O1-nickel dioxide, +1.5% uniaxial strain parallel to [0001] by optB86b-vdW (remark: doubtful: it relaxed to a cell whose proportions differ from the given one's by over 8%) => harmonic average of the effective mass of holes over crystal directions 3.418 m₀, ΔE vs. the undeformed cell 0.019 meV/atom, uniaxial stress (tension positive) 0.541 GPa
ScCsMo2O8 [P-3m1] by HSE06 hybrid DFT (remark: doubtful) => harmonic average of the effective mass of holes over crystal directions 3.388 m₀